crystal	space group	case	experiment	method	remark	result
AuIn2SnBi	P3m1	(11-20) surface, 9.0 Å film	-	HSE06	-	work function φ 4.1 eV
Fe₃Si₄ (iron silicide)	C2/m	(010) face, 7.2 Å film	-	MS1	-	electronic DOS in a window of about ±0.2 eV centered on the Fermi energy 0.522 states/eV per atom; spin polarization ratio near the Fermi energy -2.98 %; maximum local spin moment 2.268 μ_B
AgAlGeSe₄	I4̄	neutral Ag-on-Ge antisite defect, 35-atom cell	undoped AgAlGeSe4 (phase not stated): band gap = 2.02 eV	HSE06	doubtful: a hybrid seldom loses a moment, so this one has probably kept a false state from its start	calculated max. energy gap near EF 1.777 eV; calculated E_gap (HOMO-LUMO) 0.000 eV; cell spin magnetic moment 0.000 μ_B; maximum local spin moment 0.000 μ_B
NaAlSe₂ (sodium aluminum selenide)	I4/mcm	(100) face, 7.5 Å film	-	PBEsol	-	conduction band minimum below the vacuum level 3.6 eV
Ru₃CoRh₂Al₆ intermetallic	Cmmm	neutral Ru-site vacancy (site 1 of 2), 36-atom cell	-	r2SCAN	-	mean outward relaxation of the nearest neighbours around the defect -0.015 Å; maximum displacement of a host atom from its unrelaxed position 0.031 Å
Sc3HfC2Sb2	P3m1	(11-20) surface, 5.1 Å film	-	r2SCAN	-	surface formation energy 1.6 J/m2
WAl₄ intermetallic	Cm	Zn at the Al position (site 4 of 7), 1 in 24	-	HSE06	-	electronic DOS in a window of about ±0.4 eV centered on the Fermi energy 0.270 states/eV per atom
Sc2In2GaN5	Immm	(010) surface, 9.1 Å film	-	BEEF-vdW	-	valence band maximum below the vacuum level 4.4 eV
pyrite-type iridium oxide	-	Br at the O position, 6.25% Br	-	PBEsol	-	electronic DOS in a window of about ±0.4 eV centered on the Fermi energy 0.624 states/eV per atom
Ca₂Pt₂Pd₂P₃ (calcium platinum palladium phosphide)	I4̄m2	(100) face, 6.1 Å film	-	optB88-vdW	doubtful	electronic DOS in a window of about ±0.2 eV centered on the Fermi energy 0.467 states/eV per atom
TaNbWMo	Cmm2	neutral Nb-on-Mo antisite, 36-atom cell, from the pure elements	-	HSE06	doubtful: it includes the strain energy of another functional's geometry	defect formation energy 0.1 eV
MgTi₂CuZn₂CdSi₂	Amm2	-	-	SG4	-	formation energy -0.3 eV atom⁻¹